{"compound": "Ta6WMo5", "space_group": "Immm, no. 71", "method": "HSEsol", "calculated Eg [eV]": 0.0}
{"compound": "Sr2ScO3F", "space_group": "P4/nmm, no. 129", "method": "DFT (PBEsol)", "cell volume per atom [Å^3/atom]": 15}
{"compound": "SrPdGe3", "space_group": "I4mm", "method": "PET-OMAD-S (machine-learned potential)", "formation enthalpy [eV atom⁻¹]": -0.6}
{"compound": "Ge8H19AlCl2N2", "space_group": "P2_1, no. 4", "method": "rVV10", "remark": "doubtful", "directional harmonic mean hole mass ⟨1/mh*⟩⁻¹ [m_e]": 2.013}
{"compound": "In3Ga4PAs6", "space_group": "Cm, no. 8", "method": "DFT (r2SCAN)", "electron effective mass m* [m_e]": 0.04}
{"compound": "Cd5HgS5Te", "space_group": "P3m1, no. 156", "method": "DFT (r2SCAN)", "single-crystal elastic constant C44 [GPa]": 12.90, "Voigt-Reuss-Hill Poisson ratio ν_VRH": 0.374, "vL (polycrystal) [km/s]": 3.757, "aggregate shear-wave velocity VS [km/s]": 1.683, "Debye temperature from elastic constants [K]": 188.5}
{"compound": "Li2CuTaSe2S2", "space_group": "Fmm2", "method": "DFT (PBEsol)", "calculated Eg [eV]": 0.9}
{"compound": "RhBiSe", "space_group": "P2_13, no. 198", "system": "+1% biaxial strain in the (111) plane", "method": "DFT (r2SCAN)", "calculated Eg [eV]": 0.3}